formula, space group, lab value, theory, result
triclinic BaGa₂S₆Si, "P1, #1", -, "the study of doping limits (r2SCAN, against HSE06's band edges)", n-type doping limit (E_CBM − E_F) 1.12 eV; p-type pinning energy relative to the VBM 1.18 eV; larger of the n-type and p-type doping limits 1.18 eV
chalcopyrite GaLiTe₂, "I4̄2d, #122", band gap 2.31 eV (chalcopyrite), HSE06+D3, "computed smallest direct band-gap energy E_g,dir 2.83 eV; computed band gap in the presence of spin-orbit coupling 2.16 eV; mass per unit volume 4.94 g/cm^3; decomposition energy (negative if stable) -11 meV/atom"
stannite Cu₂GeTe₄Zn, -, -, r2SCAN+rVV10, mean atomic volume 27 A^3/atom
Ra2WO5, P1, -, an optimally tuned hybrid (PBE-based), tuned amount of Fock exchange in the short range 24.9 %; ⟨r²⟩ − ⟨r⟩² of the Wannier function used for tuning 2.42 Å²
ScAlN2, Pna21, -, DFT-HSE06, "minimum direct CB1–CB2 splitting near the CBM (HSE06, up to 5 eV) 0.30 eV"
monoclinic Ag₈Cd₄MnS₄Se₁₂Sn₃, "Cm, #8", -, r2SCAN+rVV10, modulus of elasticity in shear 11 GPa; Young's modulus (Y) 30 GPa
Ag2BiGa2Al7S16, C2, -, DFT-HSE06, "computed smallest direct band-gap energy E_g,dir 2.33 eV; computed band gap in the presence of spin-orbit coupling 1.45 eV; mass per unit volume 3.30 g/cm^3; decomposition energy (negative if stable) 70 meV/atom"
tetragonal C₄CaCr₄, "I4/m, #87", -, revTPSS, mass per unit volume 5.15 g/cm^3; N(E_F) 0.55 per eV per atom